First-principles data

## Sr2Ca2P2O(103) surface in I4/mmm, no. 139, top layer a half-occupied layer of Sr2Ca, then P, from the bulk band edges
HSE06 results
IP: 2.17 eV

## Sr3BCNCl2(100) surface in Pnma, no. 62, top layer Cl, then Cl, from the bulk band edges
HSE06 results
IP: 4.93 eV